Crystal, Symmetry, Method, Ionization potential (IP) [eV]
GaAsO4 (100) surface, P-421m, r2SCAN, 8.45
KSi3As3 (010) surface, Pbam, r2SCAN, 4.11